Simulation summary

Within r2SCAN meta-GGA, the (010) surface of TlTaSe3 in Pnma (7.2 Å film) is found to have a valence band maximum below the vacuum level of 5.87 eV. Within r2SCAN meta-GGA, the (11-20) surface of CaMg5As4 in P-3m1 (slab thickness = 4.3 Å) is found to have a valence band maximum below the vacuum level of 4.65 eV. The (110) surface of chalcopyrite CuBSe2 (slab thickness = 7.4 Å) was studied in HSE06 hybrid DFT, where its valence band maximum below the vacuum level equals 5.80 eV. Within HSE06 hybrid DFT, the (010) surface of Sc2InN3 in Pmmn (slab thickness = 9.1 Å) is found to have a valence band maximum below the vacuum level of 4.36 eV. The (110) surface of scandium niobate (ScNbO4) in C2/m (slab thickness = 11.1 Å) was studied in HSE06 hybrid DFT, where its valence band maximum below the vacuum level equals 7.99 eV. The (110) surface of SrScCuSeTe2 in Cmcm (4.0 Å film) was studied in DFT (PBEsol), where its valence band maximum below the vacuum level equals 4.73 eV. The (010) surface of Pb3S2Se in C2/c (19.0 Å film) was studied in optB86b-vdW, where its valence band maximum below the vacuum level equals 4.55 eV. The (100) surface of Na5BrI4 in I4/mmm (9.0 Å film) was studied in HSE06 hybrid DFT, where its valence band maximum below the vacuum level equals 6.29 eV. Within SCAN+rVV10, the (010) surface of YAsS in Pnma (slab thickness = 7.5 Å) is found to have a valence band maximum below the vacuum level of 5.01 eV. Within mBEEF, the (11-20) surface of NaMgCuF6 in P312 (10.3 Å film) (remark: doubtful: the run may have ended in a false, metastable or unconverged electronic or spin state) is found to have a valence band maximum below the vacuum level of 8.78 eV. Within r2SCAN meta-GGA, a neutral S-on-Pt antisite defect (next to 1 S and 5 Se) in a sheet of ordered PtS0.5Se1.5 (24-atom supercell) is found to have a valence band maximum below the vacuum level of 5.55 eV. The (100) surface of CaAgAsO4 in I-4 (slab thickness = 13.9 Å) was studied in vdW-DF2, where its valence band maximum below the vacuum level equals 5.81 eV. The (010) surface of HgGa2Se2 in C2/m (slab thickness = 3.7 Å) was studied in DFT-LDA, where its valence band maximum below the vacuum level equals 5.11 eV. The (110) surface of Zr2Ni2GaSb in I-42d (slab thickness = 4.2 Å) was studied in HSE06 hybrid DFT, where its valence band maximum below the vacuum level equals 3.83 eV. The (11-20) surface of CsAcTe2 in R-3m (slab thickness = 9.7 Å) was studied in DFT (PBEsol), where its valence band maximum below the vacuum level equals 4.29 eV. The (010) surface of laurionite-type BaHOCl (slab thickness = 11.9 Å) was studied in HSE12, where its valence band maximum below the vacuum level equals 6.81 eV. Within r2SCAN meta-GGA, the (11-20) surface of BeCdSSe in P3m1 (slab thickness = 13.3 Å) is found to have a valence band maximum below the vacuum level of 5.43 eV. Within rVV10, a two-dimensional (2D) nanosheet of HgTeSe2 in C2/m (5-layer) is found to have a valence band maximum below the vacuum level of 5.12 eV. Within r²SCAN+D4, the (100) surface of Li2ZnSiS4 in I-4 (slab thickness = 11.1 Å) is found to have a valence band maximum below the vacuum level of 6.57 eV. Within HSEsol, the (010) surface of ordered In0.5Al0.5N in Pna21 (slab thickness = 13.3 Å) is found to have a valence band maximum below the vacuum level of 6.26 eV. Within r2SCAN meta-GGA, the (010) surface of Fr2Zn2Te3 in C2/m (slab thickness = 11.2 Å) (remark: doubtful: the cell's symmetry or starting geometry may have kept it from a lower structure) is found to have a valence band maximum below the vacuum level of 4.15 eV. The (101) surface of mercuric sulfide (HgS) in P42/mnm (slab thickness = 14.4 Å) was studied in HSE06 hybrid DFT, where its valence band maximum below the vacuum level equals 6.48 eV. When HgS (phase not stated) is measured, the ionisation energy is 5.9 eV (photoelectric threshold). Within optB88-vdW, the (010) surface of ordered Cd0.8Hg0.2S0.8Se0.2 in Imm2 (slab thickness = 8.3 Å) is found to have a valence band maximum below the vacuum level of 5.76 eV. Within WC, the (11-20) surface of Ga4NP3 in P3m1 (slab thickness = 9.2 Å) is found to have a valence band maximum below the vacuum level of 5.30 eV. Within DFT-LDA, a two-dimensional (2D) nanosheet of rhombohedral bismuth(III) telluride (3-layer) is found to have a valence band maximum below the vacuum level of 5.26 eV. Measurements on Bi2Te3 (R-3m) find an ionisation energy of 5.3 eV (photoemission threshold). The (010) surface of MgVO3 in Cmcm (20.3 Å film) was studied in HSE12s, where its valence band maximum below the vacuum level equals 7.62 eV. The (101) surface of Hg2SiS4 in I-42m (15.1 Å film) was studied in DFT-LDA, where its valence band maximum below the vacuum level equals 6.27 eV. Within HSE06 hybrid DFT, the (11-20) surface of RbMgSbBr6 in P312 (14.1 Å film) is found to have a valence band maximum below the vacuum level of 7.25 eV. The (010) surface of distrontium cerate (Sr2CeO4) in Pbam (slab thickness = 10.3 Å) was studied in DFT (PBEsol), where its valence band maximum below the vacuum level equals 4.25 eV. The (010) surface of ordered Cd0.75Zn0.25S0.75Te0.25 in Cm (slab thickness = 10.3 Å) was studied in DFT (PBEsol), where its valence band maximum below the vacuum level equals 5.66 eV. Within DFT (PBEsol), the (110) surface of anatase-type ZrO2 in I41/amd (4.2 Å film) is found to have a valence band maximum below the vacuum level of 5.30 eV. A sheet of Ge3As2P in C2/m (1 layer) was studied in r²SCAN+D3(BJ), where its valence band maximum below the vacuum level equals 5.66 eV.